First-principles data

compound & space group & case & theory & remark & result \\
\hline
Fr$_4$ZnP$_2$ & No. 166 & - & r²SCAN+D3(BJ) & - & cell volume per atom 44.3 Å^3/atom \\
LaScCN2O2 & P3m1 & - & DFT-HSE06 & - & formation energy -2.14 eV atom⁻¹ \\
Ti$_4$Ta$_4$CrMo & No. 2 & biaxially strained by -3.6% in the (001) plane, cell otherwise fixed & DFT-PBEsol & without LO-TO splitting & highest-frequency Γ mode without LO–TO splitting 273 cm⁻¹ \\
CuSnF$_6$ & No. 2 & -3% uniaxial deformation along [010] & r²SCAN+rVV10 & - & max. atomic spin moment m$_s$ 0.816 Bohr magnetons; ΔE vs. the undeformed cell 1.344 meV/atom; uniaxial normal stress (compression negative) -1.181 GPa \\